[RPBE+D3] lanthanum aluminum germanide (LaAlGe) (I4₁md), uniaxially strained by -0.75% along [110] (remark: doubtful): electronic density of states near the Fermi level (within about 0.2 eV) = 0.226 states/eV per atom
[PW91] N2 Nb1 Ti1 (P3m1): electronic density of states near the Fermi level (within about 0.2 eV) = 0.708 states/eV per atom, avg. Fermi velocity vF = 2.817 10⁵ m/s
[RPBE] B1 Ga2 N4 Sb1 (P-6m2): electronic density of states near the Fermi level (within about 0.2 eV) = 0.228 states/eV per atom
[DFT-PBEsol] F6 K1 Rb1 Rh1 (F-43m), uniaxially strained by -0.75% along [001]: electronic density of states near the Fermi level (within about 0.2 eV) = 0.800 states/eV per atom, spin polarization around the Fermi energy = -99.37 %, largest atomic spin magnetic moment = 0.684 μB
[r2SCAN+SOC] ordered W₀.₅Mo₀.₅N (Pmm2), uniaxially strained by -1.5% along [100]: electronic density of states near the Fermi level (within about 0.2 eV) = 0.510 states/eV per atom, avg. Fermi velocity vF = 5.414 10⁵ m/s
[DFT-PBEsol] Al1 As1 Fe6 N2 (I-42m): electronic density of states near the Fermi level (within about 0.2 eV) = 0.657 states/eV per atom, spin polarization around the Fermi energy = 18.31 %, largest atomic spin magnetic moment = 1.379 μB
[DFT-PBEsol] lanthanum hexaboride (LaB₆) (Pm-3m): electronic density of states near the Fermi level (within about 0.2 eV) = 0.127 states/eV per atom
[DFT (LDA)] bcc Fe (Im-3m), +3% biaxial strain in the (111) plane: electronic density of states near the Fermi level (within about 0.2 eV) = 0.881 states/eV per atom, avg. Fermi velocity vF = 4.136 10⁵ m/s, spin polarization around the Fermi energy = 35.08 %, largest atomic spin magnetic moment = 2.275 μB, ΔE vs. the undeformed cell = 24.62 meV atom⁻¹, mean in-plane stress (negative in compression) = 12.28 GPa; vs measured: unstrained Fe (α, Im-3m): ordered moment 2.175 μB (for Fe, 300 K, spin moment)